Simulation summary

## WTc (space group Pm3̄m)
r²SCAN results
volume: 15.1 Å³ per atom